crystal  space group  case  functional  m_e* [m_e]
M'-yttrium orthotantalate  P2/c, monoclinic  ε_biax = -0.5% in the (100) plane  PBEsol  1.65
Cd3ZnS3Se  Pm  +0.75% uniaxial strain along [010]  PBEsol  0.11